DFT results

Within DFT (r2SCAN), CsRbTlCl5 (space group Imm2) is found to have an excess enthalpy over a mechanical mixture of I4mm Cs$_2$TlCl$_5$ and I4mm Rb$_2$TlCl$_5$ of 2.190 meV/atom.
MoTiN$_2$ (space group P6$_3$/mmc) was studied in DFT-PBEsol, where its density of states N(E) averaged over approximately E$_F$ ± 0.4 eV equals 0.403 states/eV per atom.
A (100) slab of AlCuCo (space group P2$_1$/m) (15.4 Å thick) was studied in PBEsol+SOC, where its work function equals 4.42 eV.
Within hybrid DFT (HSE06), the (001) surface of Mg2Sc2Zr (space group I4/mmm) (11.0 Å film) is found to have a work function of 3.01 eV.
The (100) surface of Ge3Si2C (space group I-4m2) (7.4 Å film, hydrogen-capped) was studied in r2SCAN+D3(BJ), where its ionization potential (IP) equals 4.14 eV.
A neutral missing oxygen atom (VO) (site 1 of 5) in NiBa$_2$Te$_4$O$_{10}$Cl$_2$ (space group P$\bar{1}$) (calculated in a cell of 38 atoms) was studied in DFT-PBEsol, where its total spin moment per cell equals 4 μ_B and its maximum local spin moment equals 1.495 μ_B.
Within r2SCAN+SOC, a (100) slab of Pd$_3$Ta (space group Pmmn) (9.1 Å thick) (remark: doubtful: it includes the strain energy of another functional's geometry) is found to have a surface energy of 1.94 J/m^2.
A sheet of Zr3NbS8 (space group R-3m) (1 layer) was studied in HSE12s, where its calculated band gap E$_g$ equals 0.00 eV.